DFT results

| compound | case | functional | remark | result |
|---|---|---|---|---|
| TiN/Al0.67Sc0.33N/TiN stack in short circuit ((0001)-oriented wurtzite film, Ti-terminated (111) electrodes) | 8 cation planes thick, ordered alloy with zigzag chains of the rarer cation, rock-salt TiN strained to fit the film, abrupt single-domain model, with Hf in place of all the outermost cations at its top interface, polarized away from the top interface, planes counted from the interface that the polarization points away from | r2SCAN+rVV10 | not checked against measurements; the electrode is strained by up to 5.6% | out-of-plane polar cation–anion displacement δ_z in cation plane 7 0.53 Å; out-of-plane polar cation–anion displacement δ_z in cation plane 8 0.56 Å |
| short-circuited metal-insulator-metal stack (metal: Pt(111), insulator: wurtzite Al0.67Sc0.33N(0001)) | 8 cation planes thick, ordered alloy with zigzag chains of the rarer cation, fcc Pt strained to fit the film, abrupt single-domain model, with Ta in place of the metal of the electrode's first plane at its top interface, polarized toward the top interface, planes counted from the interface that the polarization points away from | r2SCAN+rVV10 | not checked against measurements; an electrode reconstructed | out-of-plane polar cation–anion displacement δ_z in cation plane 7 0.50 Å; out-of-plane polar cation–anion displacement δ_z in cation plane 8 0.54 Å |
| short-circuited metal-insulator-metal stack (metal: W(110), insulator: wurtzite Al0.67Sc0.33N(0001)) | 8 cation planes thick, ordered alloy with zigzag chains of the rarer cation, bcc W strained to fit the film, abrupt single-domain model, with 1 N added for each outermost cation at its top interface, polarized away from the top interface, planes counted from the interface that the polarization points away from | r2SCAN+rVV10 | not checked against measurements; an electrode reconstructed | out-of-plane polar cation–anion displacement δ_z in cation plane 7 0.46 Å; out-of-plane polar cation–anion displacement δ_z in cation plane 8 0.49 Å |
| tetragonal P4mm PbZr0.5Ti0.5O3(001) ferroelectric capacitor with Au(001) electrodes under short-circuit boundary conditions | 17 cation planes thick, ending in (Zr,Ti)O2, ordered alloy, fcc Au strained to fit the film, abrupt single-domain model, planes counted from the interface that the polarization points away from | r2SCAN+rVV10 | not checked against measurements | out-of-plane polar cation–anion displacement δ_z in cation plane 7 0.32 Å; out-of-plane polar cation–anion displacement δ_z in cation plane 8 0.42 Å; out-of-plane polar cation–anion displacement δ_z in cation plane 9 0.32 Å; out-of-plane polar cation–anion displacement δ_z in cation plane 10 0.42 Å; out-of-plane polar cation–anion displacement δ_z in cation plane 11 0.32 Å; out-of-plane polar cation–anion displacement δ_z in cation plane 12 0.42 Å |
| wurtzite-phase Ga0.67Sc0.33N (0001) layer between two grounded B-terminated ZrB2 (0001) contacts | 8 cation planes, zigzag-chain ordered alloy of the minority cation, AlB2-type ZrB2 clamped to the film's in-plane lattice parameter, abrupt single-domain supercell, planes numbered from the interface facing the tail of P | r2SCAN+rVV10 | not checked against measurements | out-of-plane polar cation–anion displacement δ_z in cation plane 7 0.59 Å; out-of-plane polar cation–anion displacement δ_z in cation plane 8 0.63 Å |
| a shorted capacitor of tetragonal (P4mm) KNbO3 (001) between Ru-ended RuAl(001) electrodes | 16 cation planes thick, ending in NbO2 below and KO above, CsCl-type RuAl strained to fit the film, abrupt single-domain model, polarized away from the top interface, planes counted from the interface that the polarization points away from | r2SCAN+rVV10 | not checked against measurements; the electrode is strained by up to 5.8% | out-of-plane polar cation–anion displacement δ_z in cation plane 7 0.08 Å; out-of-plane polar cation–anion displacement δ_z in cation plane 8 0.13 Å; out-of-plane polar cation–anion displacement δ_z in cation plane 9 0.08 Å; out-of-plane polar cation–anion displacement δ_z in cation plane 10 0.13 Å; out-of-plane polar cation–anion displacement δ_z in cation plane 11 0.08 Å; out-of-plane polar cation–anion displacement δ_z in cation plane 12 0.13 Å |
| tetragonal P4mm PbZr0.5Ti0.5O3(001) ferroelectric capacitor with Cr(001) electrodes under short-circuit boundary conditions | 17 cation planes thick, ending in PbO, ordered alloy, bcc Cr strained to fit the film, abrupt single-domain model, planes counted from the interface that the polarization points away from | r2SCAN+rVV10 | not checked against measurements | out-of-plane polar cation–anion displacement δ_z in cation plane 7 0.50 Å; out-of-plane polar cation–anion displacement δ_z in cation plane 8 0.37 Å; out-of-plane polar cation–anion displacement δ_z in cation plane 9 0.50 Å; out-of-plane polar cation–anion displacement δ_z in cation plane 10 0.37 Å; out-of-plane polar cation–anion displacement δ_z in cation plane 11 0.50 Å; out-of-plane polar cation–anion displacement δ_z in cation plane 12 0.37 Å |